First-principles data

compound & space group & method & remark & mixing enthalpy with respect to Pnma VS and Pnma VSe [meV/atom] \\
\hline
V₄Se₃S & No. 6 & vdW-DF-C09 & doubtful: it includes the strain energy of another functional's geometry & 20.77 \\